DFT results

crystal; symmetry; system; functional; remark; result
interstitial O in amorphous In-Ga oxide (In:Ga = 1:1); -; at a site where it rests at charge 0 as a peroxide ion, with O bonded to In at 2.26 Å, In at 2.31 Å, In at 2.41 Å, and O bonded to In at 2.16 Å, In at 2.30 Å; r2SCAN meta-GGA; "a learned potential made the glass; not checked against measurements, and a related check on crystals missed; the RPA puts such levels lower in energy; one site in one model"; transition level below conduction band (0/-2) 0.99 eV
Mo3Si (trimolybdenum silicide); Pm-3n; vacancy-mediated La diffusion, at a Mo lattice site with a paired Mo vacancy, rich limits bounded by the pure elements or by spontaneously forming vacancies, no competing compounds included; r2SCAN meta-GGA; "this method missed its lab check; diffusion in real samples may be far faster"; "activation energy of diffusion with equilibrium vacancies (Mo-rich) 4.05 eV; activation energy of diffusion with equilibrium vacancies (Si-rich) 3.60 eV"
HF-modified Ge(100) (3.1 HF nm⁻² added to the bare p(2×2) buckled-dimer surface); -; recoil ejection of GeF from the surface, whole GeF group kicked along the outward surface normal, 3 Ge–Ge bonds to the surface, group's Ge atom 1.66 Å below the topmost atom, 1.28 nm² cell, 0 K; RPBE on r2SCAN geometries; the same calculation in r2SCAN missed its lab check on differences between elements' cohesive energies; frozen-atom removal energy (to take neutral GeF far away with every atom frozen) 4.10 eV
reaction Cu(Cp)* → Cu(cyclo[CCHCHCHCH])* + H* on Cu(111); -; -; rev-vdW-DF2; "this method puts whole depositions too far uphill; an adsorbate's ring lies on the surface, and has nearly left its metal"; reaction energy (each species adsorbed separately) 0.73 eV
α-cristobalite SiO2(101) with 4.9 single silanols per nm²; -; "reaction Si-O-H* + SiH3(NiPr2) → Si-O-SiH3* + HNiPr2 (next cycle's ligand exchange; following O-H* + SiCl4 → O-SiCl3* + HCl and then O-SiCl3* + H2O → O-SiCl2(OH)* + HCl and then O-SiCl2(OH)* + H2O → O-SiCl(OH)2* + HCl and then O-SiCl(OH)2* + H2O → O-Si(OH)3* + HCl; the grafted Si is bonded to one O of the surface), 1.63 nm² cell"; RPBE//r2SCAN+rVV10; not checked against measurements; "adsorption energy before reaction (negative if bound) 0.32 eV; reaction energy (from the separated reactants to the separated products) -0.67 eV; reaction energy (from the separated reactants to the separated products, at the best site found) -0.71 eV"
ZB gallium arsenide; -; Si on the Ga site complexed with a H interstitial, charge +1, spin 1/2, about C3v symmetry, nucleus: As with 4 Ga at 2.44 to 2.45 Å, 8.5 Å from the atom with the most spin, mean of 3 alike; HSE06 hybrid DFT; this charge is never the stable one; "quadrupole coupling eQVzz/h of ⁷⁵As 7.32 MHz; field-gradient asymmetry η 0.81; net spin on the atom (in its Voronoi cell) 0.007 electrons; net p spin on the atom (in its PAW sphere) 0.004 electrons"
amorphous HfO2 on monolayer MoS2; -; "O atom (bonded to 4 Hf at 2.02 to 2.70 Å; 2.3 Å from the defect's centre; 4.7 Å into the amorphous HfO2 from the interface) at an O vacancy (charge 0; 5.1 Å into the amorphous HfO2 from the interface) in a stack"; HSE06 on HSE06+D3(BJ) geometries; one small model of the interface; intrinsic-atomic-orbital (IAO) charge of O (ground state) -0.76 e
NiAl (nickel monoaluminide); Pm-3m; substitutional Mn on the Al sublattice at an anti-phase boundary on (112), R = 1/2[11-1]; r2SCAN meta-GGA; this method probably overstates the magnetism; "magnetic moment of Mn (on the site nearest the fault plane) 3.63 μB; magnetic moment of Mn (far from the fault) 3.66 μB"
ZrC; Fm-3m; Si migration by the vacancy mechanism, on C's site, paired with a vacancy of C; RPBE on r2SCAN geometries; the same calculation in r2SCAN missed its lab check; activation energy of diffusion at a fixed vacancy concentration 2.35 eV
amorphous Al2O3 on amorphous InGaZnO4; -; "added N atom (bonded to 1 Ga at 1.87 Å, 1 Al at 1.98 Å and 2 In at 2.09 to 2.20 Å; 0.6 Å into the amorphous InGaZnO4 from the interface) at an O vacancy with 2 N in place of 2 O beside it (charge +2; 0.8 Å into the amorphous InGaZnO4 from the interface) in a stack"; HSE06 ΔSCF; "atoms' shifts narrowly missed their lab check; one small model of the interface; includes a wider rearrangement of the stack"; core-level N 1s binding energy (from the valence band maximum of amorphous InGaZnO4, calibrated to one measured line) 393.69 eV
RhAl (rhodium aluminide); Pm-3m; Ru impurity, chemical potentials bounded by the elemental phases or spontaneous vacancy formation, competing compounds not considered; PBEsol on r2SCAN geometries; "the same calculation in r2SCAN missed its lab check; this route is in doubt"; "equilibrium activation energy of diffusion by Al vacancies, from its most stable site (Rh-rich) 3.34 eV; equilibrium activation energy of diffusion by Al vacancies, from its most stable site (Al-rich) 9.14 eV"
hydrogen-assisted abstraction Rh(CH2CHCH2)(CO)2* + H* → Rh(CO)2* + CH3CHCH2* on Rh(211) precovered with 11.2 H per nm²; -; supercell area of 1.07 nm²; harmonic transition-state theory on r2SCAN+rVV10//rev-vdW-DF2; "the same calculation in rev-vdW-DF2 missed its lab check on clean surfaces' barriers; the layer rearranges into a higher form than its reference, and a lower one may exist; the barrier may be too low, as DFT didn't follow the whole path; DFT didn't follow the whole path; the slab's lower magnetic state isn't used; may be too fast, as any rise to the separated fragments isn't counted"; "log10 of the forward rate constant in s⁻¹ (200 °C, per site at unit coverages) 3.1; log10 of the forward rate constant in s⁻¹ (300 °C, per site at unit coverages) 5.0; log10 of the forward rate constant in s⁻¹ (400 °C, per site at unit coverages) 6.3"
Fe (iron); Im-3m; pure shear stress on the (123) plane in the [-1-11] direction; DFT (PBEsol); -; lowest phonon frequency (over a small supercell's wavevectors without the translations, negative if imaginary, at 17.5% shear strain) 4.04 THz
α-gallium nitride; -; Mn on the Ga site complexed with a Be interstitial, charge +2, Cs symmetry, local vibrational mode: the 3rd highest of 7, mostly of atoms other than the defect's Be, in a phonon gap; r2SCAN meta-GGA; -; "share of the mode's kinetic energy (on an N 1.64 Å from the defect's Be) 0.31; share of the mode's kinetic energy (on an N 1.68 Å from the defect's Be, the higher in share of 2 such) 0.22; share of the mode's kinetic energy (on an N 1.68 Å from the defect's Be, the lower in share of 2 such) 0.17; share of the mode's kinetic energy (on the defect's Be) 0.05"
V2AlC (vanadium aluminum carbide); P63/mmc; Li interstitial migration; PBEsol on r2SCAN geometries; "not checked against measurements; a structure wasn't relaxed in its final electronic state"; "migration barrier (within the (001) plane) 0.71 eV; upper bound on the migration barrier (in all three dimensions) 4.17 eV; solution energy at the highest saddle (against bulk Li) 3.37 eV"
amorphous In-Ga-Zn oxide (In:Ga:Zn = 2:3:1); -; "Ga atom (bonded to 5 O; 3.96 Å from the defect) at an O vacancy holding one H (charge -1; as H on metal; the missing O was bonded to 2 In, 1 Ga and 1 Zn; nearest metals In at 1.7 Å, Zn at 2.2 Å, Ga at 2.3 Å, In at 3.1 Å and Ga at 3.4 Å)"; HSE06 on r2SCAN geometries; "such values missed their lab check; a learned potential made the glass; it may ionize in a larger cell; metals trap two of the electrons, and in HSE06 such forms are almost never as stable as charge +1"; quadrupole coupling C_Q of ⁷¹Ga -10.5 MHz
α-quartz GeO2; P3121; Zn migration by the interstitial mechanism, path: the lowest for long-range travel along one line, charge +2; DFT (PBEsol); "a rival form or path lies close; not checked against measurements"; "lowest principal value of the saddle's elastic dipole less the ground state's orientation average (positive if it expands the crystal) -2.1 eV; middle principal value of the saddle's elastic dipole less the ground state's orientation average (positive if it expands the crystal) -2.1 eV; highest principal value of the saddle's elastic dipole less the ground state's orientation average (positive if it expands the crystal) 2.7 eV"
YAG (YAG); -; Fe on the Al site, at the 24d position, 4 × O at ⟨d⟩ = 1.77 Å; DD-RSH-CAM; "less sure for a partly filled d or f shell; the carriers may be the host's own; a charge may not be stable; the host's gap may be too wide; this method missed its lab check"; "transition level above valence band (+3/+1) 1.06 eV; transition level below conduction band (+3/+1) 7.02 eV"
Si-N hydrolysis step in acidic wet etching of SiCN (modeled by the SiF3-N(CH3)SiH3 cluster) with aqueous H3O⁺; -; microsolvated by 3 extra waters, 1 mol/L etchant, associative route; LC-ωPBE-D3(BJ)/SMD//B3LYP-D4; "this method missed its lab check; the change with temperature is unreliable; ωB97M-V's Si-N barriers are far below those from measured etch rates"; "log10 of the Eyring rate per bond in s⁻¹ (80 °C, 1 mol/L of etchant) 2.3; log10 of the Eyring rate per bond in s⁻¹ (160 °C, 1 mol/L of etchant) 2.3"
magnesium aluminate spinel; -; Ca on the Al site, optimal growth conditions for doping, Ca at -5.35 eV and Al at -6.77 eV on a chemical-potential scale where the pure elements are 0; r2SCAN with HSE06 band edges + a polaron self-interaction correction; "not converged with the cell's size; not checked against measurements"; formation energy with Fermi level at valence band top (charge 0) 3.09 eV
NiSi (nickel monosilicide); Pnma; randomly distributed substitutional S on Si sites, mean over directions with stationary atoms, defect-to-lattice-site ratio 3.1:100, or 6% of the silicon positions; LDA + Kubo-Greenwood on PBEsol geometries; -; "residual resistivity 36.7 μΩ cm; residual resistivity per defect concentration 12 μΩ cm per % of sites"
zinc-blende SiGe; -; Mn on the Si site, an ordered alloy, charge 0, spin 3/2, about C3v symmetry, nucleus: Mn with 4 Ge at 2.45 to 2.51 Å, part of the defect and with the most spin; HSE06 hybrid DFT; "transition-metal guests' couplings missed their lab check; may be spin-contaminated; sensitive to the k-mesh; the orbital term is left out, and may be large"; "isotropic ⁵⁵Mn hyperfine coupling a -53.5 MHz; axial ⁵⁵Mn hyperfine coupling b (A∥ = a + 2b) 13.4 MHz"
a free-standing (100) film of 8 cation layers cut from rock salt (Fm-3m) ZnO; -; 2×2 cell, with 2 H2O taken up on each face per 36 Å² cell; r2SCAN+rVV10; not checked against measurements; "mean bond length in cation layer 1 (counted from the surface, mean of both faces) 2.067 Å; mean bond length in cation layer 2 (counted from the surface, mean of both faces) 2.134 Å; mean bond length in cation layer 3 (counted from the surface, mean of both faces) 2.128 Å; mean bond length in cation layer 4 (counted from the surface, mean of both faces) 2.129 Å"
*H2O → *OH + *H on N(CH3)2*-precovered Mo(110), 4.5 N(CH3)2* nm⁻²; -; supercell area of 1.12 nm²; rev-vdW-DF2; the layer rearranges into a higher form than its reference, and a lower one may exist; "O-H distance in the transition state (breaking bond) 1.30 Å; magnitude of the transition state's imaginary frequency (rigid slab) 1254 cm-1; net Bader charge on the adsorbate in the transition state -0.49 e; zero-point correction to the forward barrier -0.17 eV"